{"compound": "Si3N4 glass", "system": "Hf substituting for Si, averaged over sites", "method": "r2SCAN", "remark": "the same calculation in HSE06 failed its lab check in oxides; a learned potential made the glass", "(+/0) charge transition level above the VBM [eV]": 0.05, "acceptor ionization energy (0/-) [eV]": 2.58}
{"compound": "Nb2O5 glass", "system": "C substituting for O, averaged over sites", "method": "r2SCAN", "remark": "the same calculation in HSE06 failed its lab check; a learned potential made the glass", "(2+/+) charge transition level above the VBM [eV]": 2.69, "(+/0) charge transition level above the VBM [eV]": 2.33, "acceptor ionization energy (0/-) [eV]": 3.15, "(-/2-) charge transition level above the VBM [eV]": 2.72, "(2+/0) charge transition level above the VBM [eV]": 2.51, "(0/2-) charge transition level above the VBM [eV]": 2.94}
{"compound": "ZrO2 glass", "system": "interstitial Au, averaged over sites", "method": "HSE06", "remark": "this method failed its lab check; a learned potential made the glass", "acceptor ionization energy (0/-) [eV]": 3.08, "(0/-) charge transition level below the CBM [eV]": 2.13, "(3+/+) charge transition level above the VBM [eV]": 1.53, "(3+/+) charge transition level below the CBM [eV]": 3.67, "(+/-) charge transition level above the VBM [eV]": 3.51, "(+/-) charge transition level below the CBM [eV]": 1.69}
{"compound": "InGaZnO4 glass", "system": "O monovacancy, averaged over sites", "method": "r2SCAN", "remark": "the same calculation in HSE06 failed its lab check; a learned potential made the glass; only 2 of 12 sites gave a value", "(0/2-) charge transition level above the VBM [eV]": 2.62}
{"compound": "amorphous Ga2O3", "system": "O vacancy, mean over sites", "method": "r2SCAN", "remark": "the same calculation in HSE06 failed its lab check; a learned potential made the glass", "(2+/+) charge transition level above the VBM [eV]": 2.50, "(+/0) charge transition level above the VBM [eV]": 1.54, "acceptor ionization energy (0/-) [eV]": 3.71, "(-/2-) charge transition level above the VBM [eV]": 3.03, "(2+/0) charge transition level above the VBM [eV]": 2.12, "(0/2-) charge transition level above the VBM [eV]": 3.37}
{"compound": "Zr2Al2O7 glass", "system": "As substituting for Al, averaged over sites", "method": "r2SCAN", "remark": "the same calculation in HSE06 failed its lab check; a learned potential made the glass", "(2+/+) charge transition level above the VBM [eV]": 2.16, "(+/0) charge transition level above the VBM [eV]": 1.00, "acceptor ionization energy (0/-) [eV]": 3.74, "(2+/0) charge transition level above the VBM [eV]": 1.58}
{"compound": "Al2MgO4 glass", "system": "W substituting for Al, averaged over sites", "method": "HSE06", "remark": "this method failed its lab check; a learned potential made the glass", "(3+/2+) charge transition level above the VBM [eV]": 1.88, "(3+/2+) charge transition level below the CBM [eV]": 3.30, "(2+/+) charge transition level above the VBM [eV]": 2.90, "(2+/+) charge transition level below the CBM [eV]": 2.28, "(+/0) charge transition level above the VBM [eV]": 3.85, "donor ionization energy (+/0) [eV]": 1.32}
{"compound": "amorphous La2O3", "system": "C on O's site, mean over sites", "method": "HSE06", "remark": "this method failed its lab check; a learned potential made the glass; often metastable", "acceptor ionization energy (0/-) [eV]": 3.56, "(0/-) charge transition level below the CBM [eV]": 1.21}